formula & case & functional & remark & orders of magnitude in uptake-rate ratio, TiSi$_{2}$(001) over SiO$_{2}$, at 150 °C \\
\hline
bare (001) face of TiSi$_{2}$ in the C54 structure versus a-SiO$_{2}$ with an areal OH density of 4.1 nm⁻² & initial uptake of tricarbonyl(trimethylenemethane)ruthenium after the inhibitor pyridine (100 Pa; a layer with a one-molecule gap in each cell wherever it stays), 10 Pa precursor partial pressure & transition-state theory on rev-vdW-DF2//r2SCAN+rVV10 (no better than guessing on published processes) & this method missed its lab check on sticking probabilities; first steps on ideal surfaces, not a film's selectivity; one patch of a glass that a learned potential made; the reference surface relaxed to a lower form; the slab has a lower form; this approach missed its lab check on selectivity; uptake on TiSi2(001) is rough & -11.4 \\